Computed values

Within CCSD(T)//ωB97X-D3(BJ), the gas-phase dissociative ionization e⁻ + BH(OH2) → BH + H2O⁺ + 2 e⁻ (remark: not checked against measurements; a structure keeps a stray imaginary mode; the neutral has a lower form) is found to have a thermodynamic threshold energy at 0 K of 12.75 eV.
An In atom (bonded to 5 O; 3.81 Å from the defect) at an O vacancy holding one H (charge -1; as H on metal; the missing O was bonded to 3 In; nearest metals In at 1.6 Å, In at 1.9 Å, In at 2.1 Å, Zn at 3.0 Å and Zn at 3.3 Å) in amorphous InGaZnO4 of low density (4.75 g/cm³) was studied in LAK on r2SCAN geometries (remark: such values missed their lab check, which had only other elements; a learned potential made the glass; it may ionize in a larger cell; metals trap two of the electrons, and in HSE06 such forms are almost never as stable as charge +1), where its C_Q (e²qQ/h) of ¹¹⁵In equals 454 MHz.
An In atom (bonded to 4 O at 2.02 to 2.11 Å) in amorphous In-Zn oxide (In:Zn = 5:1) (defect-free, quenched sample 1) was studied in r2SCAN (remark: such values missed their lab check, which had only other elements; a learned potential made the glass; the sign means little, as η is near 1), where its C_Q (e²qQ/h) of ¹¹⁵In equals -155 MHz and its EFG asymmetry parameter η equals 0.95.
gas-phase silyl group transfer between AlH(CH3)2 and Si2H6 producing Al(SiH3)(CH3)2 and SiH4 was studied in ωB97X-D3(BJ), where its S(TS) − S(separated reactants) at 298 K and 1 bar on the singlet spin surface equals -170.0 J/(mol K) and its ΔZPE‡ (singlet, relative to separated reactants) equals 12.5 kJ mol⁻¹.
Within r2SCAN with HSE06 band edges, a substitutional Mn impurity at the Zr site (MnZr) in t-zirconia (optimal growth conditions for doping, Mn at -2.88 eV and Zr at -7.84 eV on a chemical-potential scale where the pure elements are 0) (remark: not checked against measurements) is found to have a formation energy with the Fermi level at midgap of 1.16 eV.
Within HISS, a substitutional Sr impurity at the Hf site (SrHf) in m-hafnium oxide (overall spin moment 1 μB when the defect charge is -1, 0 μB when it is -2) (remark: one charge is never the lowest (negative U); the host also self-traps holes; such barriers missed their lab check, and real ones can be far lower) is found to have a Marcus-theory energy barrier to hole capture, initial charge -2 of 0.00 eV.
Cl2 adsorbed on the Ir(111)(2×2)-O surface with O in fcc hollows at 1/4 ML (coverage 0.98 × 10¹⁴ cm⁻², molecular state) was studied in r2SCAN+rVV10 (remark: not checked against measurements; at best metastable, as a reacted form is lower in r2SCAN+rVV10), where its adsorption energy, defined as E(adsorbate/surface) − E(surface) − E(free adsorbate) equals -1.10 eV.
an added Cu atom in a-La2Si2O7 (charge q = -1, EF − E_VBM = Eg/2, mean of the per-cell minimum-energy sites) was studied in r2SCAN (remark: not checked against measurements; a learned potential made the glass), where its solution energy referenced to bulk Cu equals 3.18 eV and its E_sol (ref. free Cu atom) equals -0.72 eV.
Within RPBE//rev-vdW-DF2, Zn(C2H5)Cl* dissociation into ZnCl* and C2H5* on Co(0001) (remark: only an estimate, as no saddle converged; a reactant or product has no intact minimum) is found to have an apparent activation energy relative to the gas-phase reactant of 0.32 eV.
Within rev-vdW-DF2//r2SCAN+rVV10, the etch step (*O)2Si(OH)2 + HF(g) + HF(g) → (*O)SiF(OH)2 + *OH + HF(g) (HF breaking the Si-O back bond, with a second HF as the proton's relay) on OH-terminated α-quartz SiO2(0001) (9.7 geminal silanols/nm²) (1.44 nm² surface cell) (remark: not checked against measurements; a better way to the gas may need less) is found to have a ΔE_des of the gaseous product of 0.38 eV.
Within ωB97M-V//r2SCAN+rVV10, Si(nPr)Cl3 adsorbed on Si0.5Ge0.5(100)-(2×1), with one H on each dimer atom (coverage 0.82 × 10¹⁴ cm⁻², molecular state) (remark: not checked against measurements; one random arrangement of the alloy) is found to have an adsorption energy, defined as E(adsorbate/surface) − E(surface) − E(free adsorbate) of -0.54 eV.
Within HSE06, wurtzite ZnO with 50% Be on the cation sublattice (stress-free, Zn24Be24O48 SQS supercell, one configuration) (remark: not checked against measurements; functionals disagree widely) is found to have an electromechanical coupling factor kt² of 0.1 %.
Within r2SCAN-D4/SMD//B3LYP-D4, the aqueous reaction Si(OH)3-N(SiH3)2 + H2F3⁻ (Si–N scission, SiN_x cluster model) (3 added explicit waters, c(etchant) = 1 mol/L, along the associative path) (remark: this method missed its lab check; the change with temperature is unreliable; ωB97M-V's Si-N barriers are far below those from measured etch rates) is found to have a log10 of the per-bond transition state theory rate in s⁻¹ at 80 °C in 1 M etchant of 4.2.
The reaction MoOF4 → MoOF3* + F* at a full inhibitor layer of acetylacetone (enol) (bound by Hacac → C5H7O2* + ½ H2; 3.4 per nm²) on clean TiN(100) (1.78 nm² slab cell, gas phase at 10 Pa) was studied in transition-state theory on rev-vdW-DF2//r2SCAN+rVV10 (remark: not checked against measurements; each molecule is taken to wait as the bound ion; its electronic state is in doubt; the adsorbed precursor is ionized, so this holds only at about one per cell; the product can fall back, so it assumes a further step that takes 1 s; with estimated vibrations), where its log10(r_net / s⁻¹) per site at 250 °C, competing reactions neglected equals -6.3, its log10(r_net / s⁻¹) per site at 400 °C, competing reactions neglected equals -7.0 and its log10(r_net / s⁻¹) per site at 550 °C, competing reactions neglected equals -8.3.
A substitutional Cu impurity at the Al site (CuAl) in α-alumina (charge -1, spin 1/2, about C1 symmetry, nucleus: Cu with 6 O at 1.92 to 2.16 Å, part of the defect and with the most spin) was studied in PBEsol on HSE06 geometries (remark: not checked against measurements), where its ⁶³Cu quadrupole coupling constant CQ equals -113 MHz.
cleavage of hydrogen from surface-bound AlHI2, with AlI2 and H both staying adsorbed, on Al3Ta(110) terminated by aluminum was studied in harmonic transition-state theory on rev-vdW-DF2 (remark: this method missed its lab check on barriers), where its 200 °C forward rate constant, log10(k/s⁻¹) equals 6.5, its 300 °C forward rate constant, log10(k/s⁻¹) equals 7.8, its 400 °C forward rate constant, log10(k/s⁻¹) equals 8.7 and its log10 of the reactive uptake coefficient per gas-surface collision at T = 300 °C equals 0.0.
Within r2SCAN, an O atom (bonded to 3 Ga; 3.82 Å from the defect) at an O vacancy (charge 0; the missing O was bonded to 3 Ga; nearest metals Ga at 1.4 Å, Ga at 1.6 Å, Ga at 2.1 Å, Ga at 3.0 Å and Ga at 3.4 Å) in amorphous Ga2O3 (a-Ga2O3) (remark: not checked against measurements; a learned potential made the glass; with the core hole its sign may differ) is found to have a ΔEB(O 1s, initial state) with respect to the pristine-film O average of -0.29 eV and an initial-state ΔBE(O 1s) vs. the same atom without the defect of -0.06 eV.
Within ωB97M(2) with measured sublimation enthalpies, the reaction Rh(CH2CHCHCH2)Cp(g) + 9 (CH3)2NNH2(g) → Rh(s) + 9 CH3NCH2(g) + 9 HCN(g) + 29/2 H2(g) (remark: the same calculation in ωB97M-V missed its lab check) is found to have a ΔH_298K for the reaction of 10.67 eV.
gaseous BCl2⁺ (singlet, cation of: boron dichloride) was studied in ωB97X-D3(BJ), where its ω_1 (harmonic, 4 modes in ascending order) equals 334 1/cm, its ω_2 (harmonic, 4 modes in ascending order) equals 334 1/cm, its ω_3 (harmonic, 4 modes in ascending order) equals 570 1/cm and its ω_4 (harmonic, 4 modes in ascending order) equals 1487 1/cm.
NbS (niobium monosulfide) in No. 187 was studied in r2SCAN + Boltzmann transport (remark: this method missed its lab check), where its phonon-limited electrical resistivity along a at 673 K equals 56.2 μΩ·cm, its phonon-limited electrical resistivity along c at 673 K equals 31.5 μΩ·cm and its phonon-limited electrical resistivity at 673 K, averaged over directions equals 44.5 μΩ·cm.
Within LDA, Ca-substituted polar orthorhombic ZrO2 with Ca on 3.12% of cation sites and 1.56% of the O sites vacant to compensate it ((111) thin film under +1% biaxial strain, one quasirandom Zr31CaO63 supercell) (remark: not checked against measurements) is found to have a lattice constant a of 5.235 angstrom, a lattice constant b of 5.042 angstrom and a lattice parameter c of 5.064 angstrom.
Within r2SCAN-D4/SMD//B3LYP-D4 with no outer waters, the aqueous equilibrium [Ce(H2O)9]⁴⁺ + C4H4O6²⁻ ⇌ [Ce(C4H4O6)(H2O)6]²⁺ + 3 H2O (ligand, in any protonation state: L-tartrate) (remark: the same calculation in ωB97M-V/SMD missed its lab check; the method's mean absolute error on like measurements is 8.8 log units) is found to have a base-10 logarithm of the binding constant K at 25 °C of 25.9.
a single Cu adatom on Ta(110) with Si in a quarter of its top layer was studied in transition-state theory on RPBE with r2SCAN+rVV10's prefactor (remark: not checked against measurements; the added element's arrangement is assumed; the prefactor is assumed, and may be tenfold off), where its exchange rate per path with a surface atom at 25 °C equals 67 s⁻¹, its exchange rate per path with a surface atom at 100 °C equals 9800 s⁻¹, its exchange rate per path with a surface atom at 250 °C equals 2.9e+06 s⁻¹ and its exchange rate per path with a surface atom at 400 °C equals 6.8e+07 s⁻¹.
The reaction Si(nBu)(OH)3 → Si(nBu)(OH)2* + OH* (Si(nBu)(OH)3 = butyltrihydroxysilane) on clean (111) facet of Cu (0.88 nm² supercell) was studied in r2SCAN+rVV10 (remark: this method missed its lab check on barriers; crowded by its periodic images), where its reaction barrier from the adsorbed state equals 1.28 eV.
Within PBEsol on HSE06 geometries, a nitrogen–boron divacancy (VN–VB) in hexagonal boron nitride (at the measured lattice, charge -1, spin 1/2, about C2v symmetry, nucleus: B with 3 N at 1.40 to 1.50 Å, 1.4 Å from the atom with the most spin, mean of 2 alike) is found to have an isotropic component of the boron-11 hyperfine interaction of 15.3 MHz, a ¹¹B anisotropic hyperfine constant b (A∥ = a + 2b) of 4.96 MHz, a ¹¹B nuclear quadrupole coupling eQV_zz/h of 3.16 MHz and a net unpaired spin inside the atomic Voronoi polyhedron of 0.016 electrons.
the bond-breaking step that turns adsorbed CH3O into adsorbed HCHO plus hydrogen adatom on Ni/Si-terminated NiSi(111) was studied in harmonic transition-state theory on r2SCAN+rVV10//rev-vdW-DF2 (remark: the same calculation in rev-vdW-DF2 missed its lab check on barriers), where its 200 °C forward rate constant, log10(k/s⁻¹) equals -3.1, its 300 °C forward rate constant, log10(k/s⁻¹) equals -0.5, its 400 °C forward rate constant, log10(k/s⁻¹) equals 1.4 and its lg(k_rev/s⁻¹) at 300 °C, site-normalised, unit coverages equals -2.0.
Within transition-state theory on ωB97M-V//r2SCAN+rVV10, SiHCl3 adsorbed on 2×1-reconstructed Si(100) with both atoms of each dimer terminated by one Cl apiece (1.18 nm² slab cell, gas phase at 10 Pa) (remark: not checked against measurements) is found to have a log10 of the equilibrium fractional coverage by the intact molecule at 250 °C, ignoring reactions of -9.7.
the B + Ca system (two neutral atoms in free space) (lowest-energy state found, with respect to the isolated atoms) was studied in scalar-relativistic MP2 (remark: not checked against measurements), where its interatomic potential energy U(r) at r = 0.35 Å equals 704.5 eV, its interatomic potential energy U(r) at r = 0.4 Å equals 507.0 eV, its interatomic potential energy U(r) at r = 0.45 Å equals 378.3 eV, its interatomic potential energy U(r) at r = 0.5 Å equals 291.4 eV, its interatomic potential energy U(r) at r = 0.6 Å equals 182.3 eV and its interatomic potential energy U(r) at r = 0.7 Å equals 113.6 eV.
an unsaturated bond on a Ge atom bonded to three other Ge atoms, close to the interface of GeO2 on Ge(001) (1.5 Å into the Ge from interface 2, total charge 0, reaction: Ge• + H2 → Ge-H + H) was studied in HISS (remark: one path at one site in one model; the released atom ends up bonded, not free; the reactants have a lower arrangement; not checked against measurements), where its initial-state energy, EIS, with the lone neutral dangling bond and H2 in the gas phase as the energy zero equals 0.25 eV.
substitutional N at the O site in a-InGaZnO with In:Ga:Zn = 10:1:1 (O site, original bond lengths 2.03 Å (Zn) and 2.13, 2.16, 2.37 Å (In)) was studied in r2SCAN (remark: a learned potential made the glass; not checked against measurements, and a related check on crystals missed; a single hole may be bound too weakly; one site in one model), where its (0/-) CTL below the CBM equals 0.39 eV and its (0/-) CTL above the VBM equals 0.60 eV.
Within scalar-relativistic r2SCAN, the Si + Re system (two neutral atoms in free space) (lowest-energy electronic state found) is found to have a highest occupied one-electron energy level at an internuclear separation of 1.2 Å of -4.11 eV, a highest occupied one-electron energy level at an internuclear separation of 1.3 Å of -4.31 eV, a highest occupied one-electron energy level at an internuclear separation of 1.4 Å of -4.23 eV, a highest occupied one-electron energy level at an internuclear separation of 1.5 Å of -4.18 eV, a highest occupied one-electron energy level at an internuclear separation of 1.6 Å of -4.59 eV and a highest occupied one-electron energy level at an internuclear separation of 1.8 Å of -5.06 eV.
the first transition state in the aqueous cleavage of the Si-Si bond of SiH(SiH3)2-SiH3 (a cluster model of silicon) by water (3 further explicit waters, in pure water, direct path with no adduct; at this point: Si-O forms, Si-Si breaks and H transfer) was studied in B3LYP-D4/C-PCM, where its silicon–silicon separation along the bond to the leaving group equals 3.079 angstrom, its absolute value of the imaginary frequency equals 84 1/cm, its forming Si–O bond distance equals 1.718 angstrom and its angle θ between the incipient bond and the bond to the leaving group (LG) equals 80 °.